Computed values

The etch step *Al + *NH + HCl(g) + H2O(g) → *Al-Cl + *NH-H + H2O(g) (HCl splitting its H-Cl bond over Al and NH, with H2O as the proton's relay) on AlN(10-10), with one OH on each top Al and one H on each top N (0.93 nm² cell) was studied in HSE06-D3(BJ)//r²SCAN+rVV10 (remark: not checked against measurements; the surface is metastable, as it has a lower form), where its E_coads (both molecules before reaction, negative when bound) equals -1.00 eV, its ΔE_rxn with reactants and products at infinite separation equals 1.55 eV and its reaction energy before product desorption (relative to isolated reactants) equals 1.08 eV.
The etch step (*O)2SiF2 + HF(g) + NH3(g) → (*O)SiF3 + *OH + NH3(g) (HF breaking the Si-O back bond, with NH3 as the proton's relay; once the site has reacted with 2 HF) on bare (0001) surface of α-quartz SiO2, capped by siloxane (Si–O–Si) bridges (1.44 nm² cell) was studied in RPBE//r²SCAN+rVV10 (remark: not checked against measurements), where its E_coads (both molecules before reaction, negative when bound) equals -0.45 eV, its ΔE_rxn with reactants and products at infinite separation equals -0.10 eV, its ΔE_rxn (separated reactants → separated products, best site found) equals -0.39 eV and its reaction energy before product desorption (relative to isolated reactants) equals -0.51 eV.